Simulation summary

The reaction [C6H6N]* + MoO2Cl2 → Cl* + [C6H6N]MoO2Cl at a full inhibitor layer of aniline (bound by aniline → C6H6N* + ½ H2; 4.3 per nm²) on pristine NiAl(110) (0.92 nm² slab cell, gas phase at 10 Pa) was studied in transition-state theory on rev-vdW-DF2//r²SCAN+rVV10 (remark: not checked against measurements; from a constrained structure, not a true saddle; the top may be a constrained point on the way into the layer; with estimated vibrations), where its log10[k(400 °C)/s⁻¹] for the adsorbed precursor state reacting equals 0.4.
The reaction Si3H8 → SiH(SiH3)2* + H* (with one of the surface's OH pulled off it and onto the Si in the product's settled form, so that the unit has no bond to the surface) on a-Al2O3 (7.2 OH/nm²) (1.11 nm² slab cell, gas phase at 10 Pa) was studied in transition-state theory on ωB97M-V//r²SCAN+rVV10 (remark: r2SCAN+rVV10 missed its lab check on sticking probabilities; a higher saddle may lie on the way; includes a surface proton's move; one patch of a glass that a learned potential made; the slab has a lower form; with estimated vibrations), where its log10[k(250 °C)/s⁻¹] for the adsorbed precursor state reacting equals -3.9.
Within transition-state theory on ωB97M-V//r²SCAN+rVV10, the reaction O-[C3H9Si]* + Si(OH)(OtBu)3 → O-Si(OtBu)3* + [C3H9Si]OH (Si(OH)(OtBu)3 = tris(tert-butoxy)(hydroxy)silane) at a full inhibitor layer of (dimethylamino)trimethylsilane (bound by SiMe3(NMe2) + H* → SiC3H9* + C2H7N; 0.7 per nm²) on model SiOCH: methylated a-SiO2, 2.8 Si-CH3 nm⁻², 1.4 OH nm⁻² (1.45 nm² slab cell, gas phase at 10 Pa) (remark: not checked against measurements; a higher saddle may lie on the way; from a constrained structure, not a true saddle; one patch of a glass that a learned potential made; the slab may have a lower form; with estimated vibrations) is found to have a log10[k(250 °C)/s⁻¹] for the adsorbed precursor state reacting of -18.3.
The reaction InMe3 → C3H8In* + H* (by C-H scission, on the surface's metal atoms; InMe3 = trimethylindium) at a full inhibitor layer of butanethiol (bound by BuSH → C4H9S* + ½ H2; 5.6 per nm²), less one molecule per cell, on bare TiN(100) (1.78 nm² cell, gas at 10 Pa) was studied in transition-state theory on rev-vdW-DF2//r²SCAN+rVV10 (remark: not checked against measurements; from a constrained structure, not a true saddle; its electronic state is in doubt; the reference layer relaxed to a lower form; with estimated vibrations), where its log10[k(250 °C)/s⁻¹] for the adsorbed precursor state reacting equals -14.5.
Within transition-state theory on optB88-vdW//r²SCAN+rVV10, the reaction [C2H4S2]H* + HfCl4 → [C2H4S2]HfCl3* + HCl at a full inhibitor layer of 1,2-ethanedithiol (bound by ethanedithiol + OH* → C2H5S2* + H2O; 3.3 per nm²), less one molecule per cell, on a-HfO2 (6.7 OH/nm²) (1.19 nm² slab cell, gas phase at 10 Pa) (remark: not checked against measurements; one patch of a glass that a learned potential made; with estimated vibrations) is found to have a log10[k(250 °C)/s⁻¹] for the adsorbed precursor state reacting of 2.3.
The reaction Si-H* + B2H6 → Si-B2H5* + H2 on hydrogen-passivated Si0.5Ge0.5(100)-(2×1) surface with a single H on every dimer atom (1.22 nm² slab cell, gas phase at 10 Pa) was studied in transition-state theory on HSE06-D3(BJ)//r²SCAN+rVV10 (remark: r2SCAN+rVV10 missed its lab check on sticking probabilities; an approximate top, which may be no true saddle; one random arrangement of the alloy; with estimated vibrations), where its log10[k(250 °C)/s⁻¹] for the adsorbed precursor state reacting equals -2.9.
Within transition-state theory on optB88-vdW//r²SCAN+rVV10, the reaction [C3H3N2]* + Ru(tmm)(CO)3 → [C3H3N2]Ru(tmm)(CO)2* + CO (Ru(tmm)(CO)3 = tricarbonyl(trimethylenemethane)ruthenium) at a full inhibitor layer of imidazole (bound by imidazole → C3H3N2* + ½ H2; 4.4 per nm²) on bare Ru(0001) surface (1.57 nm² slab cell, gas phase at 10 Pa) (remark: not checked against measurements; a spectator ligand has slipped on or left its metal; an unconfirmed saddle; the top may be a constrained point on the way into the layer; with estimated vibrations) is found to have a log10[k(250 °C)/s⁻¹] for the adsorbed precursor state reacting of -0.6.
The reaction TiI4 → TiI3* + I* at a full inhibitor layer of butanethiol (bound by BuSH → C4H9S* + ½ H2; 6.1 per nm²) on bare Cu(111) surface (1.48 nm² slab cell, gas phase at 10 Pa) was studied in transition-state theory on rev-vdW-DF2//r²SCAN+rVV10 (remark: not checked against measurements; a surface atom is drawn up, over an unknown barrier; from a constrained structure, not a true saddle; its electronic state is in doubt; with estimated vibrations), where its log10[k(400 °C)/s⁻¹] for the adsorbed precursor state reacting equals -9.0.
Within transition-state theory on r²SCAN+rVV10, the reaction [C4H9S]* + Mo(CO)6 → [C4H9S]Mo(CO)5* + CO at a full inhibitor layer of butanethiol (bound by BuSH → C4H9S* + ½ H2; 5.9 per nm²) on bare Mo(110) surface (1.54 nm² slab cell, gas phase at 10 Pa) (remark: not checked against measurements; a structure isn't fully relaxed; from a constrained structure, not a true saddle; with estimated vibrations) is found to have a log10[k(250 °C)/s⁻¹] for the adsorbed precursor state reacting of -35.9.
The reaction MoF6 → MoF6* (between the inhibitors) at a full inhibitor layer of ethanol (bound by EtOH → C2H5O* + ½ H2; 6.7 per nm²) on bare W(110) surface (1.48 nm² slab cell, gas phase at 10 Pa) was studied in transition-state theory on rev-vdW-DF2//r²SCAN+rVV10 (remark: not checked against measurements; from a constrained structure, not a true saddle; the adsorbed precursor is ionized, so this holds only at about one per cell; the top may be a constrained point on the way into the layer; with estimated vibrations), where its log10[k(400 °C)/s⁻¹] for the adsorbed precursor state reacting equals 4.5.
The reaction O-[C3H9Si]* + HfCl4 → O-HfCl3* + [C3H9Si]Cl at a full inhibitor layer of (dimethylamino)trimethylsilane (bound by SiMe3(NMe2) + H* → SiC3H9* + C2H7N; 2.8 per nm²), less one molecule per cell, on hydroxylated wurtzite ZnO(0001), with 5.6 bridging OH per nm² (1.44 nm² cell, gas at 10 Pa) was studied in transition-state theory on ωB97M-V//r²SCAN+rVV10 (remark: not checked against measurements; an unconfirmed saddle; the polar slab has an unscreened field; with estimated vibrations), where its log10[k(250 °C)/s⁻¹] for the adsorbed precursor state reacting equals -10.7.
Within transition-state theory on rev-vdW-DF2//r²SCAN+rVV10, the reaction Ru(chd)(CO)2* + H2 → Ru(chd)(CO)(H2)* + CO on hydroxylated monoclinic ZrO2(-111), with 4.5 bridging OH per nm², carrying the product of Ru(chd)(CO)3 → Ru(chd)(CO)2* + CO (1.33 nm² slab cell, gas phase at 10 Pa) (remark: not checked against measurements) is found to have a log10[k(250 °C)/s⁻¹] for the adsorbed precursor state reacting of -1.3.
Within transition-state theory on HSE06-D3(BJ)//r²SCAN+rVV10, the reaction Mo(PhEt)* + H2 → MoH(PhEt)* + H* (with that H on an atom that held the fragment) on amorphous WO3 with 4.1 OH per nm² (a model of tungsten's native oxide), carrying the product of Mo(PhEt)2 → Mo(PhEt)* + PhEt (1.46 nm² slab cell, gas phase at 10 Pa) (remark: not checked against measurements; a higher saddle may lie on the way; a lower path may exist; a spin crossing wasn't calculated; one patch of a glass that a learned potential made; the precursor's own reaction is doubtful; with estimated vibrations) is found to have a log10[k(250 °C)/s⁻¹] for the adsorbed precursor state reacting of 1.9.
Within transition-state theory on HSE06-D3(BJ)//r²SCAN+rVV10, the reaction Ru(chd)(CO)2* + H2 → RuH(CO)2(chd·H)* (and then RuC8H10O2 leaves to the gas) on β-Si3N4(0001) with 6.0 OH and 6.0 NH per nm², carrying the product of Ru(chd)(CO)3 → Ru(chd)(CO)2* + CO (1.50 nm² slab cell, gas phase at 10 Pa) (remark: not checked against measurements; a higher saddle may lie on the way; a lower path may exist; an unconfirmed saddle; the adsorbed and transition states count from slightly different forms of the surface; the reference surface relaxed to a lower form; the saddle may be that of another motion; the slab has a lower form; with estimated vibrations) is found to have a log10[k(250 °C)/s⁻¹] for the adsorbed precursor state reacting of 1.8.
Within transition-state theory on rev-vdW-DF2//r²SCAN+rVV10, the reaction Ru(tmm)(CO)3 → Ru(tmm)(CO)2* + CO (Ru(tmm)(CO)3 = tricarbonyl(trimethylenemethane)ruthenium) at a full inhibitor layer of bis(dimethylamino)dimethylsilane (bound by SiMe2(NMe2)2 + H* → SiC4H12N* + C2H7N; 2.0 per nm²) on amorphous MoO3 slab with a surface OH density of 4.1 per nm², modeling the native oxide on molybdenum (1.46 nm² slab cell, gas phase at 10 Pa) (remark: not checked against measurements; a structure isn't fully relaxed; from a constrained structure, not a true saddle; one patch of a glass that a learned potential made; with estimated vibrations) is found to have a log10[k(250 °C)/s⁻¹] for the adsorbed precursor state reacting of -5.1.
The reaction Si-H* + HfCp(NMe2)3 → Si-Hf(C5H5)(NMe2)2* + HNMe2 (HfCp(NMe2)3 = (cyclopentadienyl)tris(dimethylamido)hafnium) on Si(100)-(2×1):NH2,H (one pair per dimer, NH2 confined to one side of the dimer row) (1.18 nm² slab cell, gas phase at 10 Pa) was studied in transition-state theory on optB88-vdW//r²SCAN+rVV10 (remark: r2SCAN+rVV10 missed its lab check on sticking probabilities; a lower path may exist; with estimated vibrations), where its log10[k(250 °C)/s⁻¹] for the adsorbed precursor state reacting equals 2.5.
Within transition-state theory on HSE06-D3(BJ)//r²SCAN+rVV10, the reaction [C4H9O3P]* + HfCl4 → Cl* + [C4H9O3P]HfCl3* at a full inhibitor layer of butylphosphonic acid (bound by BuPO3H2 → PC4H10O3* + H*; 2.8 per nm²), less one molecule per cell, on wurtzite CoO(0001) with 5.7 bridging OH per nm² (a model of cobalt's native oxide) (1.40 nm² cell, gas at 10 Pa) (remark: not checked against measurements; from a constrained structure, not a true saddle; with estimated vibrations) is found to have a log10[k(250 °C)/s⁻¹] for the adsorbed precursor state reacting of 3.7.
Within transition-state theory on optB88-vdW//r²SCAN+rVV10, the reaction O-H* + HfCp(NMe2)3 → O-Hf(NMe2)3* + CpH (with further changes of bonds; HfCp(NMe2)3 = (cyclopentadienyl)tris(dimethylamido)hafnium) on rutile SnO2(110) bearing 4.7 on-top (terminal) OH and 4.7 bridging OH per square nanometre (1.29 nm² slab cell, gas phase at 10 Pa) (remark: r2SCAN+rVV10 missed its lab check on sticking probabilities; a higher saddle may lie on the way; a lower path may exist; an electron probably moves on adsorption; sensitive to the slab's thickness; with estimated vibrations) is found to have a log10[k(250 °C)/s⁻¹] for the adsorbed precursor state reacting of 1.1.
Within transition-state theory on rev-vdW-DF2//r²SCAN+rVV10, the reaction [C4H12NSi]* + Hf(NMe2)4 → NMe2* + [C4H12NSi]Hf(NMe2)3* (Hf(NMe2)4 = tetrakis(dimethylamido)hafnium) at a full inhibitor layer of (dimethylamino)trimethylsilane (bound by SiMe3(NMe2) → SiC4H12N* + CH3*; 1.1 per nm²) on bare WC(0001), ending in W (0.88 nm² cell, gas at 10 Pa) (remark: not checked against measurements; from a constrained structure, not a true saddle; with estimated vibrations) is found to have a log10[k(250 °C)/s⁻¹] for the adsorbed precursor state reacting of -23.4.
The reaction O-[C3H9Si]* + Ru(EtCp)2 → O-Ru(EtCp)* + [C3H9Si]EtCp (Ru(EtCp)2 = bis(ethylcyclopentadienyl)ruthenium) at a full inhibitor layer of (dimethylamino)trimethylsilane (bound by SiMe3(NMe2) + H* → SiC3H9* + C2H7N; 2.5 per nm²) on disordered RuO2 adlayer on Ru(0001) with surface OH coverage of 3.8 per nm² (model of native RuOx on Ru) (1.57 nm² slab cell, gas phase at 10 Pa) was studied in transition-state theory on optB88-vdW//r²SCAN+rVV10 (remark: not checked against measurements; from a constrained structure, not a true saddle; its electronic state is in doubt; one patch of a glass that a learned potential made; with estimated vibrations), where its log10[k(250 °C)/s⁻¹] for the adsorbed precursor state reacting equals -28.0.